At the transition-state theory on optB88-vdW//r²SCAN+rVV10 level, the reaction AlH3(NMe3) → AlH3* + NMe3* (AlH3(NMe3) = trihydrido(trimethylamine)aluminium) at a full inhibitor layer of butanethiol (bound by BuSH → C4H9S* + ½ H2; 5.6 per nm²) on clean TiN (100) facet (surface cell area 1.78 nm², p = 10 Pa) (remark: not checked against measurements; from a constrained structure, not a true saddle; the inhibitors move aside, over an unknown barrier; the reference layer relaxed to a lower form; with estimated vibrations) shows a log10 of the rate constant of the reaction from the adsorbed state in s⁻¹ (250 °C) of -33.3.
According to transition-state theory on HSE06-D3(BJ)//r²SCAN+rVV10, the reaction N-H* + HfCl4 → N-HfCl3* + HCl on Si(100)-(2×1), with one NH2 and one H on each dimer, and every NH2 on the same side of the row (1.18 nm² cell, gas at 10 Pa) (remark: r2SCAN+rVV10 missed its lab check on sticking probabilities; with estimated vibrations) has a log10 of the rate constant of the reaction from the adsorbed state in s⁻¹ (250 °C) of 2.3.